[transition-state theory on r2SCAN+rVV10] bare Ru(0001) surface, bis(acetylacetonato)dicarbonylruthenium adsorbed on a full inhibitor layer of (dimethylamino)trimethylsilane (bound by SiMe3(NMe2) → SiC5H14N* + ½ H2; 1.9 per nm²), less one molecule per cell,, lateral cell area: 1.57 nm² (remark: not checked against measurements; with estimated vibrations): Arrhenius activation energy of molecular desorption at 250 °C = 2.88 eV, log10 of the prefactor of molecular desorption in s⁻¹ at 250 °C = 20.4, log10 of the molecular desorption rate constant in s⁻¹ at 150 °C = -13.9, log10 of the molecular desorption rate constant in s⁻¹ at 250 °C = -7.3, log10 of the molecular desorption rate constant in s⁻¹ at 350 °C = -2.9
[ωB97M-V//ωB97X-D3(BJ)] the gas-phase dissociation BBrI⁻ → BBr⁻ + I (remark: not checked against measurements): E_diss at 0 K = 3.50 eV
[PBE0-D3(BJ)//ωB97X-D3(BJ)] the gas-phase dissociative ionization e⁻ + GeMe3Cl → GeMe2Cl⁺ + CH3 + 2 e⁻ (remark: not checked against measurements): thermochemical onset at 0 K = 10.23 eV
[RPBE-D3//r2SCAN+rVV10] benzene adsorbed on amorphous Si3N4 with 4.3 NH2 and 4.3 NH per nm², coverage 0.86 per nm², intact (remark: not checked against measurements; one small patch, and a learned potential made the glass; the surface is metastable, as it has a lower form): adsorption energy, defined as E(adsorbate/surface) − E(surface) − E(free adsorbate) = -0.56 eV
[PBE0-D3(BJ)//ωB97X-D3(BJ)] the gas-phase dissociation CCl2BrI → CClBrI + Cl (remark: not checked against measurements): bond dissociation energy D_0 = 2.76 eV
[LAK on r2SCAN geometries] InGaZnO4 in the amorphous phase, O atom (bonded to 2 In, 1 Ga and 1 Zn; 3.08 Å from the defect) at interstitial H (charge +1; as a hydroxyl; nearest metals In at 2.4 Å, Zn at 2.5 Å, Zn at 2.6 Å, In at 2.6 Å and Ga at 2.7 Å) (remark: such values missed their lab check; a learned potential made the glass): oxygen-17 quadrupolar coupling C_Q = 3.14 MHz
[HSE06-D3(BJ)//r2SCAN+rVV10 with a ωB97M-V cluster correction] SiO2 (amorphous, OH surface density 4.1/nm²), etch step (*O)2SiF2 + HF(g) + iPrOH(g) → (*O)SiF3 + *OH + CH3(CH(CH3)(OH))(g) (HF breaking the Si-O back bond, with iPrOH as the proton's relay; once the site has reacted with 1 HF), attack on the 1.61 Å bond of the Si with pre-reaction bonds to F (1.57, 1.58 Å) and O (1.60, 1.61 Å), in a cell of 1.45 nm² (remark: r2SCAN+rVV10 missed its lab check on barriers; one patch of a glass that a learned potential made; one site of one small amorphous model; the surface is metastable, as it has a lower form): activation energy from the adsorbed state = 0.49 eV, energy of the transition state with respect to the infinitely separated reactants = -0.96 eV, reverse activation energy relative to the adsorbed products = 0.31 eV, effective barrier (largest energy rise from an earlier to a later state along the pathway, including desorption) = 0.87 eV
[hybrid DFT (HSE06)] monoclinic HfO2 (P21/c), As on Hf's site, net spin 0 μB at charge -3 and 1 μB at charge -4 (remark: one charge is never the lowest (negative U); the same atoms are lower as another defect; a lower electronic state was found; it has rearranged away from the named sites; one vibration describes it poorly; such values missed their lab check): Huang–Rhys factor on the q = -3 potential energy surface, starting from the q = -4 structure = 100, ħω_eff, charge state q = -3, along the -3/-4 configuration coordinate = 27 meV, ħω_eff, charge state q = -4, along the -3/-4 configuration coordinate = 27 meV